Relaxed structures from a DFT study of the reaction Si-O + CH3OH → Si-OCH3 + H-O of one molecule with one Si-O bond in amorphous SiOCN with 11% H (modelled as Si40O40N18C10H14)

They can include metastable forms, forms that only their symmetry keeps from distorting, and reference structures, such as a clean host or a free molecule. Many lattices were held, and may come from another functional. Learned potentials proposed many of the starting structures, and made any amorphous part.

A cell of the film with the gas or its products, at a minimum along the reaction's path (11 C, 18 H, 18 N, 41 O and 40 Si atoms), relaxed in r2SCAN+rVV10:
128
Lattice="11.2097 -0.1051 0.1623 -0.1026 11.5566 -0.0833 0.1609 -0.0828 11.475" pbc="T T T"
Si 4.411 4.316 0.145
H 6.246 1.77 0.161
Si 5.121 7.024 0.173
O -0.001 1.211 0.331
C 6.148 0.688 0.352
O 10.247 9.022 0.444
Si 0.517 9.793 0.431
Si 3.425 9.231 0.474
Si 8.19 7.181 0.581
N 1.812 8.675 0.601
C 6.665 6.131 0.724
Si 7.921 0.294 0.938
Si 4.341 0.529 0.941
H 0.35 3.662 1.014
O 4.456 8.147 1.132
O 8.815 1.643 1.293
O 3.821 10.577 1.323
H 1.641 8.079 1.412
Si 10.405 1.642 1.767
N 0.077 3.196 1.876
N 4.837 4.216 1.893
O 8.825 7.175 2.042
O 0.503 10.377 1.984
O 4.076 1.643 2.158
O 7.788 10.902 2.19
Si 6.146 5.319 2.281
N 7.62 4.611 2.833
Si 8.771 5.91 3.046
Si 4.489 2.973 3.094
O 10.188 5.212 3.077
N 10.489 0.705 3.19
Si 11.195 4.013 3.44
O 5.797 6.456 3.442
Si 10.877 10.675 3.474
O 6.904 8.864 3.556
Si 7.915 10.132 3.607
O 5.942 2.767 3.838
H 4.364 9.31 3.786
O 8.389 2.036 3.923
O 1.15 5.037 3.922
H 0.78 7.927 3.892
N 9.558 9.592 3.875
Si 7.444 3.35 3.995
H 2.69 9.698 4.304
H 3.64 7.313 4.406
Si 6.739 7.46 4.363
Si 9.852 1.608 4.473
H 2.346 2.93 4.477
O 10.743 2.961 4.603
C 8.473 6.814 4.561
C 3.657 9.301 4.618
C 3.384 3.208 4.704
O 0.569 10.908 4.722
C 0.288 7.684 4.845
Si 9.697 8.187 4.935
O 7.419 11.008 4.913
O 3.48 7.948 5.123
H 3.77 2.328 5.254
Si 0.634 5.888 5.27
H 4.058 9.892 5.442
N 7.899 4.023 5.495
H 0.785 8.323 5.59
Si 8.727 5.515 5.78
O 5.996 7.746 5.758
N 9.793 0.611 5.857
O 4.247 5.768 5.972
Si 3.214 4.53 6.16
N 10.392 5.214 6.187
Si 8.201 0.18 6.292
O 1.807 5.407 6.287
Si 11.283 -0.124 6.372
O 9.159 8.633 6.424
O 7.396 1.56 6.634
Si 4.777 7.178 6.686
O 0.816 1.279 6.831
Si 7.763 3.126 6.947
O 7.972 6.08 7.065
O 0.047 10.414 7.308
O 8.255 10.793 7.517
O 3.319 3.758 7.628
O 4.148 8.421 7.57
H 3.221 11.306 7.587
Si 10.5 4.455 7.728
H 1.591 7.629 7.775
Si 8.611 9.223 7.828
N 9.19 3.355 7.898
N 6.549 3.868 7.918
O 5.485 6.392 7.949
O 0.559 3.631 7.986
Si 6.839 5.566 8.09
Si 0.607 2.03 8.279
O 7.17 8.725 8.44
N 3.15 10.839 8.484
C 1.639 8.284 8.651
Si 3.281 9.152 8.741
Si 0.286 9.533 8.724
O 10.535 5.691 8.814
O 4.771 2.069 9.004
Si 3.313 2.857 9.011
N 2.059 1.672 9.079
C 9.788 8.673 9.183
Si 6.152 2.864 9.252
O 7.502 1.911 9.419
N 10.411 1.514 9.457
Si 9.01 2.592 9.462
C 7.715 6.168 9.549
Si 9.509 6.703 9.55
H 1.491 7.645 9.535
Si 2.485 0.17 9.842
Si 7.004 7.841 9.783
O 5.483 7.686 10.23
C 0.758 10.716 10.199
O 3.706 9.362 10.34
N 5.989 3.873 10.634
Si 10.675 0.305 10.684
N 8.796 3.761 10.746
H 6.28 0.173 10.811
C 3.093 3.555 10.758
H 2.391 4.399 10.759
Si 7.402 4.862 10.842
Si 9.249 9.394 10.837
H 9.647 4.24 11.042
O 3.442 0.616 11.136
N 9.052 11.092 11.057
O 9.654 6.487 11.192
N 7.837 8.509 11.21
H 2.599 2.717 11.251
O 4.164 5.809 11.456

A cell of the film with the gas or its products, at a minimum along the reaction's path (11 C, 18 H, 18 N, 41 O and 40 Si atoms), relaxed in r2SCAN+rVV10:
128
Lattice="11.2097 -0.1051 0.1623 -0.1026 11.5566 -0.0833 0.1609 -0.0828 11.475" pbc="T T T"
H 6.249 1.718 0.132
Si 4.416 4.259 0.103
Si 5.139 6.967 0.137
C 6.142 0.636 0.319
O -0.006 1.161 0.299
O 10.265 8.959 0.406
Si 3.442 9.171 0.442
Si 0.533 9.736 0.396
Si 8.211 7.113 0.554
N 1.827 8.621 0.578
C 6.681 6.066 0.692
Si 7.914 0.232 0.903
Si 4.33 0.481 0.904
H 0.327 3.612 0.985
O 4.487 8.097 1.088
O 8.803 1.581 1.263
O 3.823 10.526 1.28
H 1.662 8.047 1.406
Si 10.393 1.583 1.735
N 0.042 3.149 1.845
N 4.838 4.153 1.846
O 0.496 10.32 1.948
O 8.835 7.113 2.019
O 4.056 1.599 2.119
Si 6.137 5.256 2.242
O 7.77 10.843 2.158
N 7.606 4.541 2.801
Si 8.737 5.853 3.029
Si 4.474 2.929 3.059
O 10.15 5.152 3.098
N 10.481 0.642 3.156
Si 11.171 3.953 3.416
O 5.786 6.382 3.4
Si 10.868 10.61 3.437
O 6.865 8.818 3.534
Si 7.895 10.069 3.573
O 5.929 2.689 3.8
N 9.539 9.53 3.836
O 8.379 1.967 3.901
O 1.125 4.984 3.884
H 0.766 7.872 3.854
Si 7.429 3.279 3.959
H 4.697 11.416 4.058
Si 6.673 7.411 4.324
Si 9.847 1.542 4.442
H 2.334 2.983 4.422
C 8.42 6.767 4.537
O 10.735 2.895 4.578
C 3.379 3.223 4.662
O 0.559 10.833 4.684
C 0.267 7.627 4.803
H 3.161 10.873 4.774
Si 9.672 8.126 4.894
O 7.416 10.945 4.891
C 4.223 11.035 4.969
H 3.717 2.329 5.224
Si 0.594 5.831 5.224
H 4.7 10.09 5.251
N 7.877 3.954 5.463
H 0.747 8.271 5.556
Si 8.693 5.457 5.743
O 5.873 7.712 5.699
N 9.796 0.546 5.828
O 4.097 5.882 5.966
O 4.406 0.437 6.122
Si 3.178 4.533 6.124
N 10.354 5.16 6.148
H 5.329 0.711 6.239
Si 8.216 0.104 6.266
O 1.733 5.333 6.268
Si 11.19 11.365 6.253
O 9.154 8.57 6.391
O 7.38 1.478 6.603
O 0.814 1.215 6.789
Si 4.835 7.087 6.777
Si 7.766 3.05 6.911
O 7.929 6.029 7.021
O 0.035 10.348 7.273
O 4.117 8.344 7.514
O 8.254 10.725 7.496
O 3.337 3.751 7.587
H 3.475 11.267 7.6
Si 10.5 4.392 7.682
H 1.581 7.552 7.769
Si 8.622 9.153 7.8
N 9.19 3.287 7.861
O 0.556 3.566 7.936
N 6.56 3.785 7.891
O 5.497 6.261 7.983
Si 6.879 5.464 8.095
Si 0.614 1.967 8.234
O 7.179 8.638 8.399
N 3.129 10.774 8.431
C 1.635 8.223 8.633
Si 3.27 9.101 8.711
Si 0.291 9.48 8.691
O 10.549 5.624 8.775
N 2.068 1.63 9.033
O 4.774 2.013 8.956
Si 3.319 2.816 8.952
Si 6.16 2.788 9.229
C 9.797 8.608 9.153
N 10.419 1.448 9.417
O 7.511 1.836 9.39
Si 9.019 2.521 9.427
C 7.751 6.094 9.53
Si 9.54 6.638 9.528
H 1.487 7.603 9.53
Si 2.494 0.121 9.784
Si 7.034 7.77 9.758
O 5.511 7.617 10.188
C 0.768 10.664 10.162
O 3.722 9.27 10.304
N 6.004 3.809 10.602
Si 10.682 0.246 10.652
C 3.103 3.508 10.704
N 8.811 3.687 10.715
H 2.402 4.353 10.709
H 6.27 0.122 10.778
Si 7.42 4.789 10.824
Si 9.264 9.334 10.808
H 9.664 4.163 11.009
N 9.057 11.03 11.029
O 3.443 0.567 11.09
H 2.607 2.669 11.192
O 9.683 6.422 11.171
N 7.858 8.44 11.182
O 4.182 5.755 11.411

A cell of the film with the gas or its products, at a minimum along the reaction's path (11 C, 18 H, 18 N, 41 O and 40 Si atoms), relaxed in r2SCAN+rVV10:
128
Lattice="11.2097 -0.1051 0.1623 -0.1026 11.5566 -0.0833 0.1609 -0.0828 11.475" pbc="T T T"
H 6.232 1.76 0.111
Si 4.371 4.38 0.173
Si 5.098 7.08 0.166
C 6.14 0.681 0.319
O 10.253 9.041 0.446
Si 0.518 9.83 0.426
O 11.196 1.105 0.478
Si 3.436 9.306 0.527
Si 8.148 7.22 0.582
N 1.827 8.722 0.569
C 6.624 6.179 0.731
Si 7.916 0.317 0.912
Si 4.338 0.558 0.934
H 0.38 3.647 0.964
O 4.48 8.215 1.135
O 8.808 1.674 1.251
H 1.642 8.051 1.316
O 3.797 10.639 1.393
Si 10.393 1.662 1.743
N 0.082 3.205 1.83
N 4.782 4.281 1.934
O 8.798 7.213 2.032
O 0.518 10.428 1.972
O 4.112 1.684 2.106
O 7.829 10.948 2.174
Si 6.096 5.388 2.321
N 7.571 4.657 2.847
O 10.158 5.223 2.972
Si 8.751 5.936 3.027
Si 4.44 2.972 3.095
N 10.463 0.738 3.176
Si 11.169 4.043 3.373
O 5.816 6.551 3.49
O 6.959 8.915 3.481
Si 10.904 10.726 3.472
Si 7.963 10.178 3.588
O 1.122 5.064 3.847
O 8.343 2.07 3.903
O 5.884 2.821 3.874
H 0.854 7.961 3.936
H 3.13 8.132 3.914
N 9.603 9.623 3.876
Si 7.396 3.389 4.004
H 2.17 2.658 4.202
Si 9.816 1.654 4.447
Si 6.8 7.557 4.351
O 10.695 3.016 4.548
C 8.509 6.846 4.549
C 3.175 2.904 4.564
H 4.385 9.165 4.615
O 0.594 10.983 4.718
C 3.472 8.604 4.838
C 0.333 7.68 4.86
Si 9.746 8.204 4.925
O 7.45 11.039 4.9
H 3.52 1.956 5.02
Si 0.682 5.864 5.246
H 2.711 9.295 5.211
H 4.264 5.965 5.342
N 7.901 4.049 5.495
O 4.493 5.039 5.553
H 0.782 8.303 5.647
N 9.797 0.672 5.847
Si 8.734 5.542 5.77
O 3.704 7.558 5.81
O 6.202 8.037 5.783
Si 3.162 4.207 5.995
N 10.41 5.24 6.182
O 1.921 5.316 6.158
Si 8.212 0.22 6.286
Si 11.294 -0.058 6.369
O 9.217 8.643 6.421
O 7.386 1.589 6.642
Si 4.991 7.763 6.823
O 0.804 1.342 6.859
Si 7.72 3.168 6.95
O 7.931 6.116 7.03
O 0.044 10.463 7.296
O 3.265 3.604 7.538
O 8.28 10.814 7.498
H 1.875 7.906 7.591
Si 10.463 4.493 7.727
O 5.368 6.458 7.705
O 4.594 8.973 7.81
Si 8.667 9.25 7.812
H 3.719 0.041 7.945
N 9.143 3.409 7.907
N 6.484 3.921 7.908
O 0.523 3.689 7.995
Si 6.744 5.63 8.014
Si 0.558 2.092 8.3
O 7.223 8.74 8.425
N 3.078 11.046 8.518
C 1.83 8.432 8.554
Si 0.352 9.575 8.696
O 10.498 5.732 8.805
Si 3.402 9.416 8.825
O 4.726 2.099 9.042
Si 3.263 2.889 9.016
N 1.962 1.775 9.177
C 9.838 8.691 9.173
Si 6.098 2.923 9.258
H 1.709 7.656 9.325
O 7.45 1.972 9.411
N 10.355 1.56 9.458
Si 8.961 2.644 9.468
C 7.634 6.206 9.504
Si 9.461 6.734 9.526
Si 6.993 7.892 9.784
Si 2.408 0.283 9.907
O 5.458 7.713 10.197
C 0.744 10.75 10.193
O 3.787 9.529 10.42
N 5.938 3.93 10.642
Si 10.644 0.333 10.664
N 8.743 3.811 10.75
H 2.363 4.486 10.741
H 6.279 0.149 10.786
C 3.063 3.64 10.752
Si 7.352 4.915 10.833
Si 9.269 9.412 10.824
N 9.04 11.105 11.033
H 9.593 4.269 11.078
O 3.389 0.689 11.187
H 2.556 2.81 11.244
O 9.58 6.503 11.168
N 7.834 8.55 11.191
O 4.127 5.878 11.476

A cell of the film after the reaction (11 C, 18 H, 18 N, 41 O and 40 Si atoms), relaxed in r2SCAN+rVV10:
128
Lattice="11.2097 -0.1051 0.1623 -0.1026 11.5566 -0.0833 0.1609 -0.0828 11.475" pbc="T T T"
H 6.231 1.762 0.114
Si 4.37 4.381 0.174
Si 5.098 7.08 0.167
C 6.14 0.683 0.321
O 10.251 9.043 0.45
Si 0.516 9.831 0.428
O 11.196 1.104 0.479
Si 3.434 9.307 0.524
Si 8.148 7.22 0.583
N 1.825 8.722 0.567
C 6.623 6.18 0.733
Si 7.917 0.319 0.914
Si 4.336 0.559 0.934
H 0.386 3.643 0.966
O 4.479 8.217 1.134
O 8.81 1.675 1.253
H 1.641 8.044 1.308
O 3.793 10.64 1.39
Si 10.395 1.661 1.745
N 0.087 3.202 1.833
N 4.782 4.281 1.935
O 8.799 7.211 2.033
O 0.519 10.427 1.975
O 4.11 1.685 2.106
O 7.83 10.949 2.176
Si 6.096 5.388 2.322
N 7.57 4.657 2.848
O 10.156 5.218 2.973
Si 8.752 5.935 3.028
Si 4.44 2.971 3.096
N 10.463 0.737 3.178
Si 11.171 4.041 3.376
O 5.816 6.55 3.493
O 6.961 8.915 3.481
Si 10.905 10.726 3.474
Si 7.964 10.179 3.59
O 1.122 5.064 3.849
O 8.344 2.07 3.904
O 5.884 2.819 3.874
H 0.84 7.947 3.916
H 3.081 8.133 3.923
N 9.603 9.623 3.879
Si 7.396 3.388 4.005
H 2.169 2.663 4.201
Si 9.816 1.654 4.449
Si 6.802 7.557 4.353
C 8.511 6.846 4.55
C 3.174 2.905 4.565
O 10.698 3.014 4.551
H 4.393 9.133 4.565
O 0.595 10.983 4.721
C 3.473 8.602 4.828
C 0.333 7.679 4.853
Si 9.747 8.204 4.927
O 7.45 11.039 4.901
H 3.516 1.955 5.019
Si 0.683 5.865 5.247
H 2.747 9.319 5.222
H 4.273 5.957 5.329
N 7.902 4.049 5.496
O 4.499 5.033 5.556
H 0.798 8.314 5.622
N 9.797 0.672 5.849
Si 8.736 5.542 5.772
O 3.709 7.557 5.8
O 6.206 8.039 5.784
Si 3.164 4.208 5.997
N 10.412 5.24 6.183
O 1.925 5.319 6.157
Si 8.211 0.221 6.288
Si 11.294 -0.057 6.371
O 9.219 8.642 6.423
O 7.386 1.59 6.644
Si 4.991 7.763 6.818
O 0.803 1.344 6.861
Si 7.72 3.169 6.952
O 7.933 6.116 7.032
O 0.042 10.465 7.298
O 3.266 3.606 7.54
O 8.279 10.813 7.499
H 1.871 7.905 7.59
Si 10.463 4.494 7.729
O 5.369 6.46 7.702
O 4.589 8.971 7.806
Si 8.666 9.25 7.814
H 3.722 0.04 7.948
N 9.143 3.411 7.909
N 6.484 3.922 7.91
O 0.524 3.691 7.997
Si 6.744 5.632 8.014
Si 0.558 2.094 8.301
O 7.221 8.74 8.426
N 3.074 11.045 8.516
C 1.827 8.431 8.553
Si 0.35 9.575 8.697
O 10.497 5.734 8.806
Si 3.399 9.416 8.822
O 4.726 2.099 9.043
Si 3.263 2.889 9.017
N 1.962 1.776 9.177
C 9.836 8.692 9.176
Si 6.098 2.924 9.259
H 1.706 7.657 9.325
O 7.449 1.973 9.413
N 10.356 1.562 9.46
Si 8.961 2.646 9.47
C 7.633 6.207 9.505
Si 9.46 6.735 9.527
Si 6.992 7.892 9.785
Si 2.407 0.283 9.906
O 5.457 7.712 10.197
C 0.743 10.75 10.193
O 3.786 9.528 10.417
N 5.937 3.931 10.643
Si 10.643 0.334 10.665
H 2.362 4.486 10.743
H 6.28 0.152 10.788
C 3.063 3.641 10.753
N 8.743 3.813 10.752
Si 7.351 4.916 10.834
Si 9.268 9.414 10.826
N 9.039 11.106 11.034
H 9.592 4.27 11.082
O 3.39 0.69 11.185
H 2.557 2.81 11.245
O 9.579 6.504 11.169
N 7.833 8.55 11.193
O 4.125 5.878 11.48

A cell of the film with the gas or its products, at a minimum along the reaction's path (11 C, 18 H, 18 N, 41 O and 40 Si atoms), relaxed in r2SCAN+rVV10:
128
Lattice="11.2097 -0.1051 0.1623 -0.1026 11.5566 -0.0833 0.1609 -0.0828 11.475" pbc="T T T"
O 4.019 5.938 0.027
H 6.25 1.808 0.196
Si 4.42 4.358 0.177
Si 5.147 7.063 0.208
C 6.145 0.728 0.389
O -0.002 1.253 0.36
O 10.27 9.05 0.471
Si 3.45 9.276 0.524
Si 0.537 9.825 0.462
Si 8.219 7.203 0.614
N 1.837 8.712 0.629
C 6.688 6.16 0.755
Si 7.92 0.324 0.969
Si 4.338 0.578 0.989
H 0.325 3.71 1.055
O 4.499 8.2 1.158
O 8.812 1.672 1.326
H 1.66 8.099 1.426
O 3.822 10.626 1.374
Si 10.401 1.674 1.8
N 0.054 3.237 1.914
N 4.85 4.246 1.919
O 0.514 10.402 2.016
O 8.862 7.19 2.072
O 4.067 1.689 2.206
O 7.784 10.933 2.22
Si 6.162 5.342 2.306
N 7.634 4.628 2.855
Si 4.496 3.021 3.132
Si 8.767 5.938 3.089
N 10.495 0.728 3.218
O 10.18 5.238 3.179
Si 11.197 4.033 3.491
O 5.814 6.465 3.467
H 2.591 9.125 3.52
Si 10.882 10.698 3.504
H 3.308 7.472 3.569
H 4.355 8.908 3.64
O 6.894 8.897 3.578
Si 7.91 10.161 3.635
H 0.7 7.892 3.843
O 5.952 2.79 3.862
C 3.387 8.496 3.937
N 9.553 9.621 3.901
O 8.402 2.062 3.961
Si 7.453 3.373 4.022
O 1.159 5.054 3.96
Si 6.708 7.496 4.388
Si 9.864 1.626 4.508
H 2.376 2.99 4.551
C 8.444 6.853 4.594
O 10.762 2.971 4.651
O 0.582 10.924 4.75
C 3.413 3.293 4.758
C 0.259 7.7 4.832
O 7.421 11.032 4.948
Si 9.682 8.213 4.959
H 3.821 2.434 5.325
Si 0.614 5.92 5.288
O 3.262 8.43 5.367
N 7.892 4.051 5.524
H 0.807 8.36 5.518
H 3.4 9.316 5.73
Si 8.714 5.548 5.804
O 5.931 7.815 5.763
N 9.804 0.625 5.888
O 4.15 5.936 6.017
Si 0.087 -0.001 6.238
Si 3.197 4.63 6.202
N 10.375 5.242 6.208
Si 8.21 0.201 6.325
O 1.76 5.444 6.336
O 9.168 8.663 6.455
O 7.406 1.583 6.666
Si 4.803 7.237 6.78
O 0.827 1.297 6.862
Si 7.768 3.15 6.974
O 7.963 6.119 7.089
O 0.061 10.434 7.337
O 8.263 10.82 7.554
O 3.33 3.847 7.668
Si 10.504 4.484 7.745
O 4.229 8.491 7.678
H 3.394 11.396 7.686
H 1.649 7.703 7.788
N 9.193 3.385 7.927
N 6.558 3.892 7.947
Si 8.631 9.25 7.861
O 0.56 3.656 7.999
O 5.5 6.397 7.992
Si 6.862 5.583 8.13
Si 0.611 2.059 8.302
O 7.193 8.744 8.472
N 3.152 10.893 8.53
C 1.678 8.333 8.685
O 10.552 5.719 8.835
Si 3.311 9.213 8.813
Si 0.309 9.567 8.757
O 4.764 2.118 9.028
Si 3.312 2.924 9.038
N 2.065 1.729 9.111
C 9.811 8.701 9.215
Si 6.155 2.896 9.283
N 10.415 1.54 9.481
O 7.503 1.939 9.451
Si 9.014 2.618 9.488
H 1.526 7.668 9.548
C 7.74 6.191 9.582
Si 9.534 6.73 9.58
Si 7.028 7.865 9.818
Si 2.488 0.231 9.882
C 0.772 10.758 10.232
O 5.505 7.711 10.257
O 3.747 9.418 10.398
Si 10.68 0.339 10.716
N 5.997 3.912 10.662
C 3.097 3.612 10.788
N 8.806 3.783 10.777
H 2.401 4.461 10.795
H 6.266 0.21 10.85
Si 7.417 4.889 10.875
Si 9.268 9.422 10.869
H 9.659 4.261 11.07
N 9.06 11.119 11.092
O 3.439 0.671 11.183
O 9.682 6.511 11.221
N 7.862 8.53 11.244
H 2.6 2.776 11.279

A cell of the film after the reaction (11 C, 18 H, 18 N, 41 O and 40 Si atoms), relaxed in r2SCAN+rVV10:
128
Lattice="11.2097 -0.1051 0.1623 -0.1026 11.5566 -0.0833 0.1609 -0.0828 11.475" pbc="T T T"
H 6.21 1.762 0.108
Si 4.38 4.368 0.11
Si 5.116 7.07 0.158
C 6.112 0.684 0.321
O 11.168 1.122 0.442
O 10.26 9.008 0.411
Si 0.519 9.808 0.405
Si 8.177 7.179 0.533
Si 3.448 9.299 0.549
N 1.838 8.71 0.567
C 6.659 6.136 0.652
Si 7.893 0.298 0.905
Si 4.309 0.553 0.953
H 0.357 3.639 0.955
O 4.507 8.207 1.132
O 8.787 1.651 1.249
H 1.642 8.032 1.305
O 3.788 10.634 1.42
Si 10.379 1.651 1.726
N 0.074 3.19 1.822
N 4.832 4.213 1.842
O 0.495 10.405 1.948
O 8.81 7.188 1.988
O 4.075 1.661 2.145
Si 6.159 5.297 2.198
O 7.787 10.915 2.16
N 7.633 4.599 2.77
O 10.206 5.237 2.946
Si 8.78 5.908 2.98
Si 4.463 2.981 3.058
N 10.464 0.719 3.153
O 5.834 6.467 3.303
Si 11.181 4.031 3.367
Si 10.882 10.699 3.447
O 6.908 8.893 3.519
Si 7.925 10.15 3.578
O 5.904 2.826 3.834
N 9.569 9.604 3.847
O 8.346 2.027 3.891
O 1.131 5.044 3.859
H 0.836 7.965 3.919
Si 7.425 3.362 3.954
H 2.241 2.791 4.249
Si 6.752 7.452 4.234
H 2.995 8.885 4.339
Si 9.825 1.63 4.43
O 10.69 3 4.534
C 8.488 6.818 4.492
C 3.257 3.043 4.573
O 0.574 10.949 4.691
C 0.301 7.682 4.837
Si 9.71 8.185 4.889
O 7.43 11.021 4.888
H 3.607 2.11 5.058
Si 0.656 5.875 5.23
N 7.892 4.034 5.447
C 3.349 8.965 5.372
H 4.337 9.427 5.38
O 5.932 7.613 5.602
H 0.75 8.3 5.627
O 4.415 5.324 5.712
Si 8.704 5.534 5.731
N 9.796 0.649 5.829
O 3.364 7.653 5.95
H 2.655 9.597 5.936
Si 3.168 4.321 6.013
N 10.376 5.237 6.144
O 1.853 5.322 6.19
Si 11.292 -0.089 6.344
Si 8.207 0.208 6.26
Si 4.711 6.819 6.308
O 9.149 8.621 6.382
O 7.376 1.574 6.604
O 0.812 1.305 6.836
Si 7.713 3.153 6.902
O 7.865 6.106 6.968
O 0.035 10.432 7.27
O 3.26 3.649 7.531
O 8.267 10.807 7.478
H 1.927 7.892 7.634
Si 10.451 4.473 7.679
O 5.313 6.407 7.782
Si 8.661 9.246 7.788
N 9.131 3.388 7.861
O 0.502 3.658 7.945
N 6.477 3.895 7.856
O 4.607 9.01 7.861
H 3.717 0.047 7.989
Si 6.721 5.611 7.996
H 5.553 9.146 8.036
Si 0.545 2.067 8.267
O 7.197 8.767 8.424
N 3.042 11.058 8.538
C 1.85 8.438 8.582
Si 0.362 9.565 8.681
O 10.504 5.714 8.755
Si 3.414 9.436 8.863
O 4.7 2.086 9
Si 3.244 2.895 8.989
C 9.834 8.678 9.141
N 1.941 1.786 9.166
Si 6.084 2.897 9.2
N 10.335 1.524 9.413
O 7.431 1.942 9.367
Si 8.946 2.611 9.415
C 7.654 6.194 9.447
H 1.724 7.68 9.37
Si 9.477 6.72 9.48
Si 6.999 7.86 9.764
Si 2.381 0.298 9.919
O 5.469 7.711 10.192
C 0.726 10.746 10.185
O 3.808 9.561 10.456
Si 10.62 0.319 10.644
N 5.934 3.925 10.565
C 3.056 3.652 10.713
N 8.739 3.78 10.694
H 2.373 4.512 10.699
H 6.236 0.15 10.789
Si 7.359 4.892 10.757
Si 9.27 9.393 10.801
H 9.591 4.237 11.017
N 9.022 11.083 11.026
O 9.608 6.472 11.117
O 3.354 0.702 11.212
H 2.54 2.837 11.219
N 7.848 8.513 11.164
O 4.142 5.871 11.471

A cell of the film with the gas or its products, at a minimum along the reaction's path (11 C, 18 H, 18 N, 41 O and 40 Si atoms), relaxed in r2SCAN+rVV10:
128
Lattice="11.2097 -0.1051 0.1623 -0.1026 11.5566 -0.0833 0.1609 -0.0828 11.475" pbc="T T T"
H 6.256 1.851 0.135
Si 4.415 4.413 0.142
Si 5.14 7.122 0.17
C 6.145 0.772 0.331
O 10.264 9.108 0.436
Si 0.528 9.889 0.427
O 11.194 1.208 0.493
Si 3.441 9.332 0.467
Si 8.215 7.263 0.586
N 1.829 8.778 0.597
C 6.681 6.221 0.725
Si 7.909 0.374 0.932
Si 4.336 0.646 0.911
H 0.281 3.777 1.017
O 4.486 8.261 1.115
O 8.793 1.725 1.293
O 3.814 10.692 1.319
H 1.665 8.185 1.412
Si 10.381 1.731 1.768
N 0.018 3.303 1.878
N 4.835 4.316 1.883
O 8.849 7.258 2.047
O 0.5 10.467 1.979
O 4.043 1.801 2.064
O 7.773 10.98 2.18
Si 6.14 5.407 2.277
N 7.616 4.696 2.827
Si 4.482 3.063 3.079
Si 8.745 6.004 3.063
N 10.48 0.788 3.187
O 10.159 5.305 3.162
O 5.789 6.532 3.436
H 4.051 11.021 3.415
Si 11.175 4.095 3.457
Si 10.867 10.756 3.467
O 6.86 8.968 3.568
Si 7.891 10.221 3.603
O 5.94 2.852 3.809
O 8.393 2.127 3.93
O 1.14 5.118 3.92
H 0.768 8.019 3.88
N 9.539 9.675 3.86
Si 7.436 3.432 3.986
O 4.484 0.082 4.169
Si 6.677 7.56 4.358
Si 9.853 1.687 4.478
H 2.362 3.047 4.503
O 10.752 3.032 4.621
C 8.422 6.921 4.569
C 3.399 3.346 4.709
O 0.562 10.974 4.713
C 0.271 7.772 4.828
Si 9.674 8.277 4.922
O 7.432 11.091 4.921
H 3.802 2.479 5.266
Si 0.598 5.976 5.251
C 4.292 11.033 5.366
N 7.877 4.11 5.492
H 4.926 10.145 5.456
H 0.752 8.414 5.582
H 3.251 10.757 5.599
O 5.874 7.856 5.734
Si 8.695 5.609 5.773
N 9.798 0.69 5.863
O 4.104 6.019 5.999
H 4.748 0.219 6.174
Si 3.178 4.674 6.158
N 10.358 5.311 6.178
Si 8.208 0.258 6.298
O 1.738 5.483 6.299
Si 11.29 -0.051 6.363
O 9.163 8.722 6.422
O 7.401 1.638 6.638
O 0.827 1.349 6.822
Si 4.836 7.227 6.809
Si 7.767 3.202 6.939
O 7.934 6.182 7.055
O 0.056 10.488 7.302
O 4.107 8.482 7.545
O 8.254 10.874 7.528
O 3.33 3.895 7.623
H 3.173 11.366 7.564
Si 10.501 4.543 7.712
H 1.575 7.682 7.825
Si 8.62 9.304 7.828
N 9.189 3.447 7.895
N 6.561 3.938 7.921
O 0.556 3.711 7.958
O 5.499 6.411 8.02
Si 6.883 5.614 8.126
Si 0.61 2.114 8.261
O 7.179 8.785 8.428
N 3.138 10.919 8.472
C 1.633 8.364 8.68
Si 3.268 9.238 8.744
Si 0.287 9.623 8.726
O 10.553 5.774 8.808
O 4.769 2.168 8.99
Si 3.315 2.968 8.994
N 2.066 1.773 9.059
C 9.795 8.757 9.183
Si 6.158 2.942 9.258
N 10.416 1.599 9.445
O 7.509 1.991 9.423
Si 9.016 2.676 9.457
C 7.75 6.243 9.563
Si 9.539 6.786 9.558
H 1.485 7.755 9.585
Si 2.481 0.268 9.821
Si 7.033 7.92 9.789
O 5.508 7.775 10.22
C 0.759 10.815 10.195
O 3.727 9.452 10.331
N 6 3.96 10.634
Si 10.675 0.398 10.682
C 3.098 3.66 10.742
N 8.809 3.838 10.749
H 2.398 4.506 10.745
H 6.278 0.249 10.794
Si 9.262 9.483 10.837
Si 7.416 4.939 10.858
H 9.662 4.319 11.038
O 3.445 0.704 11.103
N 9.054 11.177 11.055
H 2.601 2.824 11.236
O 9.685 6.572 11.2
N 7.858 8.589 11.213
O 4.182 5.911 11.442
